{"compound": "ScSbS₃ (001)", "space_group": "P2₁/m", "system": "outermost layer 2 S, subsurface Sb, from the bulk band edges", "method": "r2SCAN+rVV10", "electron affinity [eV]": 4.82}
{"compound": "C₁₂H₁₀N₂O₄SZn (001)", "space_group": "C2/c", "system": "outermost layer H, subsurface C and, on the other side, outermost layer O, subsurface O and ZnS", "method": "r2SCAN+rVV10", "mean surface energy [J/m²]": 0.41, "mean tensile surface stress averaged over directions [N/m]": -0.3}